Q: What does HSE give for the (100) Ca4YSe5 surface [I4/m] (thickness t = 9.2 Å)?
A: The calculated bandgap energy is 0.00 eV.

Task: estimate the DFT-LDA result for a (110) slab of Au4Si (thickness ≈ 8 Å, Cd substituted for the outermost Au).
Answer: DOS within ~0.2 eV of E_F 0.416 states/eV per atom

Q: What does r²SCAN give for perovskite ScCrO3 (remark: not the ground state)?
A: The V/N is 10.0 Å³ per atom.

Q: What does vdW-DF3-opt2 give for W7Ag [Cmmm] (remark: doubtful: it includes the strain energy of another functional's geometry)?
A: The formation enthalpy is 0.15 eV per atom.

Task: estimate the HSE result for Zr3MoC2N2 [Cm].
Answer: DOS within ~0.2 eV of E_F 0.301 states/eV per atom

Q: What does r²SCAN give for a neutral F interstitial in RaFeTeO6 [P312] (27-atom cell)?
A: The calculated largest gap near E_F is 0.703 eV and the calculated energy of the lowest unoccupied state relative to the highest occupied state is 0.000 eV.

Q: What does HSE give for a neutral P vacancy (site 1 of 2) in Na2CaP2O7 [P-1] (48-atom cell, from the pure elements) (remark: doubtful: it includes the strain energy of another functional's geometry)?
A: The energy of formation is 16.35 eV.

Task: estimate the vdW-DF-C09 result for the (11-20) Mg3TiRh4 surface [R-3m] (thickness t = 10.9 Å).
Answer: DOS within ~0.2 eV of E_F 0.478 states/eV per atom